third transition state in the aqueous cleavage of the Si-Si bond of Si(OH)3-SiH3 (a cluster model of silicon) by F⁻, 2 further explicit waters, etchant at 1 mol/L, associative path; at this point: H transfer; ωB97M-V/SMD//B3LYP-D4; central Si atomic charge (IAO) 1.97 e; leaving-silicon IAO charge -0.10 e
second intermediate in the aqueous cleavage of the Si-Si bond of Si(OH)F2-SiH3 (a cluster model of silicon) by F⁻, 3 further explicit waters, etchant at 1 mol/L, associative path; at this point: with the bond broken and a new group on the center; ωB97M-V/SMD//B3LYP-D4; central Si atomic charge (IAO) 2.12 e; leaving-silicon IAO charge -0.30 e
the fourth transition state in the aqueous cleavage of the Si-O bond of SiF3-OSi(CH3)3 (a cluster model of a silylated oxide or low-k film) by H3PO4, 3 further explicit waters, etchant at 1 mol/L, associative path; at this point: Si-O breaks; ωB97M-V/SMD//B3LYP-D4; central Si atomic charge (IAO) 2.04 e; leaving-oxygen IAO charge -0.83 e
third transition state in the aqueous cleavage of the Si-Si bond of SiH(NH2)2-SiH3 (a cluster model of silicon-rich nitride) by OH⁻, 3 further explicit waters, etchant at 1 mol/L, associative path; at this point: H transfer; ωB97M-V/SMD//B3LYP-D4; central Si atomic charge (IAO) 1.56 e; leaving-silicon IAO charge -0.01 e
third transition state in the aqueous cleavage of the Si-Si bond of SiH(OSiH3)(SiH3)-SiH3 (a cluster model of silicon's native oxide) by HF2⁻, 3 further explicit waters, etchant at 1 mol/L, associative path; at this point: 2 H transfers; ωB97M-V/SMD//B3LYP-D4; central Si atomic charge (IAO) 1.27 e; leaving-silicon IAO charge -0.16 e
the second intermediate in the aqueous cleavage of the Si-P bond of SiH2(OH)-PH2 (a cluster model of phosphorus-doped silicon) by OH⁻, 3 further explicit waters, etchant at 1 mol/L, associative path; at this point: with the bond broken and a new group on the center; ωB97M-V/SMD//B3LYP-D4; central Si atomic charge (IAO) 1.37 e; leaving-phosphorus IAO charge -0.63 e
the third transition state in the aqueous oxidation of the Si-Si bond of SiH2-SiH2 in the ring SiH2(SiH2)3 (a cluster model of amorphous silicon) by HO2⁻, 3 further explicit waters, etchant at 1 mol/L, multistep oxidation; at this point: Si-O forms and O-O breaks; ωB97M-V/SMD//B3LYP-D4; central Si atomic charge (IAO) -0.28 e; leaving-silicon IAO charge 0.84 e; Wiberg index for the partially formed Si-O bond 0.14
TS3 for Si–Ge bond cleavage in Si(GeH3)(OH)2-GeH3 (SiGe cluster model) by aqueous HF2⁻, no further explicit waters, etchant at 1 mol/L, associative path; at this point: 2 H transfers; ωB97M-V/SMD//B3LYP-D4; central Si atomic charge (IAO) 1.61 e; leaving-germanium IAO charge -0.19 e